r2SCAN+rVV10 run on TiRu2P3 in Pnma, no spin finished: calculated density = 6.75 g/cm^3, crystal binding energy relative to isolated atoms = 5.64 eV atom⁻¹, total density of states (TDOS) at EF = 0.29 per eV per atom
r²SCAN run on KMnMoO4F in C2/c finished: calculated density = 3.56 g/cm^3, signed distance to the hull of all other phases (positive above) = 58 meV per atom, crystal binding energy relative to isolated atoms = 5.07 eV atom⁻¹
r²SCAN run on MnNb3 in Pm-3n, cubic finished: calculated density = 8.03 g/cm^3, signed distance to the hull of all other phases (positive above) = 0 meV per atom, crystal binding energy relative to isolated atoms = 5.65 eV atom⁻¹, total density of states (TDOS) at EF = 0.66 per eV per atom
r2SCAN+rVV10 run on Bi2Sn5Ag3 in P3m1, trigonal finished: calculated density = 7.51 g/cm^3, signed distance to the hull of all other phases (positive above) = 29 meV per atom, crystal binding energy relative to isolated atoms = 3.16 eV atom⁻¹, total density of states (TDOS) at EF = 0.13 per eV per atom
r²SCAN run on rock-salt YAs in Fm-3m finished: calculated density = 5.51 g/cm^3, crystal binding energy relative to isolated atoms = 5.31 eV atom⁻¹, total density of states (TDOS) at EF = 0.076 per eV per atom; vs experimental value: density = 5.59 g/cm³ (298 K), cohesive energy = 1043 kJ/mol (heats of formation)
r²SCAN run on AlB3C3 in Pnma, orthorhombic finished: calculated density = 2.55 g/cm^3, crystal binding energy relative to isolated atoms = 6.50 eV atom⁻¹
r²SCAN run on IrNiO4 in Cmmm, orthorhombic finished: calculated density = 8.59 g/cm^3, signed distance to the hull of all other phases (positive above) = 3 meV per atom, crystal binding energy relative to isolated atoms = 4.82 eV atom⁻¹, total density of states (TDOS) at EF = 0.26 per eV per atom
r²SCAN run on HfCuO3 in P-1, triclinic finished: calculated density = 8.73 g/cm^3, signed distance to the hull of all other phases (positive above) = 80 meV per atom, crystal binding energy relative to isolated atoms = 6.27 eV atom⁻¹
r²SCAN run on LaCa3As3 in R3c, rhombohedral finished: calculated density = 4.33 g/cm^3, signed distance to the hull of all other phases (positive above) = 5 meV per atom, crystal binding energy relative to isolated atoms = 4.19 eV atom⁻¹
r²SCAN run on Au3Ag4Ca3 in P21/m, monoclinic finished: calculated density = 8.81 g/cm^3, signed distance to the hull of all other phases (positive above) = 3 meV per atom, crystal binding energy relative to isolated atoms = 3.32 eV atom⁻¹, total density of states (TDOS) at EF = 0.40 per eV per atom
r²SCAN run on MgMn2ZnSn2 in P4mm finished: calculated density = 6.05 g/cm^3, signed distance to the hull of all other phases (positive above) = 63 meV per atom, crystal binding energy relative to isolated atoms = 2.75 eV atom⁻¹, total density of states (TDOS) at EF = 0.53 per eV per atom
r²SCAN run on Si3O6I in R-3m finished: calculated density = 2.94 g/cm^3, signed distance to the hull of all other phases (positive above) = 21 meV per atom, crystal binding energy relative to isolated atoms = 5.93 eV atom⁻¹
r2SCAN+U run on MoMn2MgO6 in Ibca, orthorhombic finished: calculated density = 4.90 g/cm^3, signed distance to the hull of all other phases (positive above) = 38 meV per atom
r²SCAN run on NbO2F in Cc, monoclinic finished: calculated density = 3.47 g/cm^3, crystal binding energy relative to isolated atoms = 6.21 eV atom⁻¹; vs experimental value: NbO2F (cubic, Pm-3m): density = 4 g/cm³ (298 K)
r2SCAN+rVV10 run on VIn2AsSe6 in P-1, triclinic finished: calculated density = 5.76 g/cm^3, signed distance to the hull of all other phases (positive above) = 11 meV per atom, crystal binding energy relative to isolated atoms = 3.56 eV atom⁻¹, total density of states (TDOS) at EF = 0.16 per eV per atom
r²SCAN run on Ga3ScO6 in Cm, monoclinic finished: calculated density = 5.22 g/cm^3, signed distance to the hull of all other phases (positive above) = 18 meV per atom, crystal binding energy relative to isolated atoms = 5.47 eV atom⁻¹
r²SCAN run on Mo9Si in P4/m, tetragonal, no spin finished: calculated density = 9.69 g/cm^3, crystal binding energy relative to isolated atoms = 5.56 eV atom⁻¹, total density of states (TDOS) at EF = 0.651 per eV per atom
r²SCAN run on La2SiO4 in P-1 finished: calculated density = 5.37 g/cm^3, signed distance to the hull of all other phases (positive above) = 59 meV per atom, crystal binding energy relative to isolated atoms = 6.75 eV atom⁻¹
r2SCAN+U run on MnTcO3 in R-3 finished: calculated density = 5.89 g/cm^3, signed distance to the hull of all other phases (positive above) = -12 meV per atom
r²SCAN run on Ga2IrO5 in P2/m finished: calculated density = 7.66 g/cm^3, signed distance to the hull of all other phases (positive above) = 60 meV per atom, crystal binding energy relative to isolated atoms = 4.98 eV atom⁻¹, total density of states (TDOS) at EF = 0.16 per eV per atom
r2SCAN+rVV10 run on HgAuSr2GeAs in Pmma, orthorhombic finished: calculated density = 7.83 g/cm^3, signed distance to the hull of all other phases (positive above) = 27 meV per atom, crystal binding energy relative to isolated atoms = 3.42 eV atom⁻¹, total density of states (TDOS) at EF = 0.08 per eV per atom
r²SCAN run on ScCu5O4 in P21/c, monoclinic finished: calculated density = 5.80 g/cm^3, signed distance to the hull of all other phases (positive above) = 75 meV per atom, crystal binding energy relative to isolated atoms = 4.76 eV atom⁻¹
r2SCAN+rVV10 run on LaTeO6S in P-421m, tetragonal finished: calculated density = 4.76 g/cm^3, signed distance to the hull of all other phases (positive above) = 191 meV per atom, crystal binding energy relative to isolated atoms = 4.97 eV atom⁻¹
r2SCAN+rVV10 run on GaNiTe2 in P3m1, trigonal finished: calculated density = 6.56 g/cm^3, signed distance to the hull of all other phases (positive above) = 27 meV per atom, crystal binding energy relative to isolated atoms = 3.54 eV atom⁻¹, total density of states (TDOS) at EF = 0.27 per eV per atom